Calculated properties

1. AlN (aluminum nitride) (P63mc), brittle cleavage along a (10-10) sheet of S solutes occupying N lattice sites, wurtzite phase, S areal density 1.62 nm⁻², i.e. 1 per 4 in-plane primitive cells, no net charge, cleavage between atomic layers separated by 1.79 Å, mixed Al/N termination on each side: DFT-r2SCAN (remark: not checked against measurements) rigid ΔW_sep per S atom (doped minus pure crystal) -3.65 eV, maximum traction under rigid separation 40.3 GPa, relative change in cohesive strength (peak traction) vs. the pure crystal -9.6 %